Simulation summary

(100)-oriented CuAl surface (C2/m, no. 12), 3.8 Å thick | r2SCAN+D3(BJ) (remark: doubtful: it includes the strain energy of another functional's geometry) | γ_surf: 1.71 J m⁻²
(11-20)-oriented NiCoFe surface (P3m1, no. 156), 4.9 Å thick | r2SCAN (remark: doubtful: it includes the strain energy of another functional's geometry) | γ_surf: 2.39 J m⁻²